Simulation summary

| compound | symmetry | system | method | remark | result |
|---|---|---|---|---|---|
| MnGaGe | P4/nmm | Pb substituting for Ge, 25% Pb | PBEsol+DMFT | - | largest lasting moment of a d shell in the paramagnet 2.886 μB; largest instantaneous moment of a d shell 3.218 μB |
| Mg3VO4 | Pm-3m | neutral V-on-Mg antisite, 32-atom cell | PBEsol+DMFT | - | largest lasting moment of a d shell in the paramagnet 2.909 μB; largest instantaneous moment of a d shell 2.987 μB |
| V3BaO8 | No. 11 | - | PBEsol+DMFT | - | largest lasting moment of a d shell in the paramagnet 0.919 μB; largest instantaneous moment of a d shell 1.594 μB |
| HoNiGe2 | Cmcm | - | PBEsol+DMFT | - | largest lasting moment of a d shell in the paramagnet 0.028 μB; largest instantaneous moment of a d shell 0.974 μB; mass enhancement of the quasiparticles 1.085 |
| ordered K0.5Na0.5RuO3 | No. 15 | Cs_K defect, sublattice concentration 1/4 | PBEsol+DMFT | not the ground state | largest lasting moment of a d shell in the paramagnet 0.721 μB; largest instantaneous moment of a d shell 1.573 μB |
| AlPtFeHf | No. 216 | Zn_Al defect, sublattice concentration 1/8 | PBEsol+DMFT | - | largest lasting moment of a d shell in the paramagnet 1.144 μB; largest instantaneous moment of a d shell 1.914 μB |
| Ta4NiP | P4/mcc | (101) surface, 5.7 Å film | PBEsol+DMFT | - | largest lasting moment of a d shell in the paramagnet 0.070 μB; largest instantaneous moment of a d shell 1.093 μB; mass enhancement of the quasiparticles 1.038 |
| Sn2VS6 | No. 148 | sheet, 1-layer slab | PBEsol+DMFT | - | largest lasting moment of a d shell in the paramagnet 0.572 μB; largest instantaneous moment of a d shell 1.817 μB; mass enhancement of the quasiparticles 1.476 |
| pseudolyonsite (copper(II) orthovanadate) | - | - | PBEsol+DMFT | not the ground state | largest lasting moment of a d shell in the paramagnet 0.879 μB; largest instantaneous moment of a d shell 0.965 μB |
| AlB2-type YB2 | P6/mmm | Cr substituting for Y, 1 in 8 | PBEsol+DMFT | - | largest lasting moment of a d shell in the paramagnet 1.013 μB; largest instantaneous moment of a d shell 2.303 μB |
| Sn4Ga2Mn6Y | No. 191 | - | PBEsol+DMFT | - | largest lasting moment of a d shell in the paramagnet 2.305 μB; largest instantaneous moment of a d shell 2.857 μB |
| lacunar spinel GaMo4S8 | No. 216 | W_Mo defect, W doping level: 25% | PBEsol+DMFT | - | largest lasting moment of a d shell in the paramagnet 0.238 μB; largest instantaneous moment of a d shell 1.697 μB |